crystal; symmetry; system; functional; remark; bulk modulus [GPa]
Sc6As3TeSe2; C2/m, #12; -; DFT (PBEsol); -; 86
TiPtSi; Pnma; -; DFT (r2SCAN); -; 204
BaRh3B2; P6/mmm, #191; -; SevenNet-0 (machine-learned potential); -; 155
CsKS; P4/nmm; -; DFT (PBEsol); -; 18
Nb4Co; Fmmm; -; DFT (PBEsol); -; 193
strontium hexafluorogermanate (SrGeF6); R-3, #148; -; DFT (PBEsol); -; 5
RhGa2; I4/mcm, #140; -; hybrid DFT (HSE06); doubtful; 136
Hf2TiSb; P4/mmm, #123; -; DFT (PBEsol); -; 122
ZrRuS; F-43m, #216; -; PET-OMat-S (machine-learned potential); -; 134
ReMoB2; Amm2, #38; -; hybrid DFT (HSE06); -; 358
K3Ta2PO9; P-3m1, #164; -; MACE-MPA-0 (machine-learned potential); -; 186
Rh2PtCuAl4; R-3m, #166; -; PET-OMat-S (machine-learned potential); -; 170
Zn3Se2Te; P3m1; -; DFT (PBEsol); -; 59
CdHg4Te5; R3m; -; DFT (PBEsol); -; 42
MoAgNi2; I4/mmm, #139; -; PET-OMat-S (machine-learned potential); -; 194
AgCuAl3; I4mm, #107; -; MACE-MPA-0 (machine-learned potential); -; 92
Mg2SiTe3Se; Cm; -; DFT (PBEsol); -; 24
ZnAl2SnSb4; I-42m, #121; -; DFT (PBEsol); -; 50
NaGeSb; P3m1; -; WC; -; 30
ScAuO2; R-3m; -; PET-OMAD-S (machine-learned potential); -; 148
Ti6In2C; P4/mmm, #123; -; MACE-MPA-0 (machine-learned potential); -; 107
VPd2Ni2; C2/m, #12; -; hybrid DFT (HSE06); -; 196
Ta2W2CN3; P3m1; -; MACE-MPA-0 (machine-learned potential); -; 350
ordered K0.5Na2.5H2F; Cm, #8; -; DFT (PBEsol); -; 27
VMoC; P31m, #157; -; PET-OMat-S (machine-learned potential); -; 264
Ti3Ta2NbFe3Ru3; Cmm2, #35; -; PET-OMat-S (machine-learned potential); -; 197
Mo2Se3Te; P-6m2; -; HSE06+D3(BJ); -; 67
Li5GaO4; P2/m; -; DFT (PBEsol); -; 108
Ag2ScGaSSe3; P1, #1; -; DFT (PBEsol); -; 56
ordered Ta1.5Nb0.5Mo; P4/mmm, #123; -; HSE12s; -; 225
CaRu2Al3; P4/mmm, #123; -; DFT (PBEsol); -; 111
K2Mg2AsP; P21/m; 2 + 2 superlattice; PET-OMAD-S (machine-learned potential); -; 29